First-principles data

We ran r²SCAN on Be4 N2 P1 (space group Fd-3m) and found that its formation energy from the elements is -0.7 eV per atom. When Cs1 Ge3 In2 Sn1 Te2 (space group Amm2) is calculated with PBEsol, the net magnetic moment μ is 0.0 μ_B/atom. When H3 Ta1 V1 (space group Cmme) (compare: mixture) is calculated with LDA, the DFT-LDA atomic volume is 7.66 A^3/atom, the LDA formation energy is -0.296 eV per atom and the maximum local magnetic moment (LDA) is 0.00 μB. We ran HSE06 on Au1 H1 Sr1 (space group P4/nmm) and found that its calculated smallest valence-to-conduction band separation at the same k-point is 1.32 eV, its crystal density is 7.64 g/cc and its formation energy with respect to competing phases is 84 meV atom⁻¹. We ran HSE06 on Lu2 Te3 (space group Fddd) and found that its calculated smallest valence-to-conduction band separation at the same k-point is 1.11 eV. We ran PBEsol, Reuss's bound at 300 K on Ga1 La6 Lu1 (space group Fm-3m) and found that its Reuss-averaged bulk modulus at 300 K (PBEsol) is 35.3 GPa. When Br5 Cl1 Ge1 (space group P1) is calculated with r²SCAN, the main component Vzz of the chlorine EFG tensor is 50.25 10²¹ V/m², the ηQ(Cl) is 0.02, the ³⁵Cl NQR frequency is 49.64 MHz and the ³⁵Cl quadrupolar coupling constant CQ is 99.27 MHz. We ran r²SCAN on Bi1 H1 I2 La1 (space group P-3m1) and found that its cell volume per atom is 34 A^3/atom.